DFT results

At the r2SCAN with independent particles and r2SCAN's gap, at 589 nm level, rhombohedral AlGeSe (space group R-3m, No. 166) (gap: own, wavelength: 589, thickness: 500) shows a refractive index at 589 nm of 3.25 and a birefringence at 589 nm of 0.213.

At the r²SCAN level, tetragonal Cs2SrH2F2 (space group I4/mmm, No. 139) shows a magnetic moment of 0.00 μB/atom.